PBEsol gives an Ag substitutional on Co in D019 Co3Mo (on 1 of 18 sublattice sites) a substitution energy of 2.10 eV.

LDA predicts that a Pb4SSnTe4(010) slab (Cm) (4.6 Å thick film) (remark: doubtful: it includes the strain energy of another functional's geometry) has a surface energy of 0.31 J/m².

r2SCAN predicts that a neutral vacancy on the Nb sublattice in Nb2NiPt (I4/mmm) (simulation box of 36 atoms) has a density of states within about 0.4 eV of the Fermi level of 0.773 states/eV per atom.

r2SCAN predicts that O4TiZn2 (Imma) has a lattice constant a of 5.890 Å, a lattice constant b of 5.975 Å and a lattice constant c of 8.633 Å.

PBEsol predicts that a CdSbTl(010) slab (Pnma) (7.4 Å thick film) (remark: doubtful: the gap is so narrow that the bands may be crossed or inverted) has a theoretical band gap of 0.10 eV.

rev-vdW-DF2 gives CaClSTl (R3m) a lattice constant a of 4.057 Å, a lattice constant c of 23.33 Å, a density of 4.674 g/cm³, a mean distance to the nearest neighbour of 2.842 Å and a mean spacing of the layers of 7.775 Å.

optB88-vdW gives PdZn7 (Fm-3m) a density of states within about 0.4 eV of the Fermi level of 0.276 states/eV per atom.

r2SCAN+rVV10 predicts that B5In2N7 (Cm) has a theoretical widest gap near the Fermi level of 0.882 eV and a theoretical gap between filled and empty levels of 0.882 eV.